First-principles data

Crystal; Method; Result
O–Ge_Si–O hop of Al in a-SiO2 (model A, +1 charge state, Ge at the Si⁴⁺ position, around 76, θ(Si–O–Si) = 137° and 158°); HSE06; "formation energy relative to the atom in crystalline Si and a host with the same charge -4.23 eV; energy change in the hop 0.330 eV; migration barrier 1.47 eV"
Li migration along Si²⁺–O–Si²⁺ at the Si(001)/SiO2 interface in the +1 charge state (model B, across site 15, Si–O–Si angle 143°); HSE06; "formation energy relative to the atom in crystalline Si and a host with the same charge -2.81 eV; energy change in the hop -0.100 eV; migration barrier 0.0200 eV"
P hopping along Si⁴⁺-O-Si⁴⁺ in amorphous SiO2, model A (across 5: Si-O-Si 125°) with charge +1; HSE06; "formation energy relative to the atom in crystalline Si and a host with the same charge -1.56 eV; energy change in the hop 0.150 eV; migration barrier 2.35 eV"
Si migration along Si⁴⁺–O–Si⁴⁺ in a-SiO2 in the +1 charge state (model F, crossing 30, ∠Si–O–Si = 135°); HSE06 (CP2K, on relaxed structures, mesh: 1); formation energy relative to the atom in crystalline Si and a host with the same charge -1.03 eV
H hopping along Si⁰-Si¹⁺-O at a Si(001)/SiO2 interface, model A (entry 16: Si-Si 2.34 Å, Si-O-Si 139°) with charge +1; HSE06; "formation energy relative to the atom in crystalline Si and a host with the same charge -1.13 eV; energy change in the hop -0.420 eV; migration barrier 1.41 eV"
B hop via Si2+–O–Si4+ (Si(001)/SiO2 interface, model A, crossing 27, θ(Si–O–Si) = 161°, q = +1); HSE06 (CP2K, on a learned potential's structure); formation energy relative to the atom in crystalline Si and a host with the same charge 1.49 eV
Ga migration along the Si⁰-Si³⁺-O path at the Si(110)/SiO2 interface (model E, entry 2, Si-Si bond length 2.30 Å, Si-O-Si angle 121°) in the +1 charge state; HSE06; "formation energy relative to the atom in crystalline Si and a host with the same charge -0.91 eV; energy change in the hop -0.280 eV; migration barrier 0.22 eV"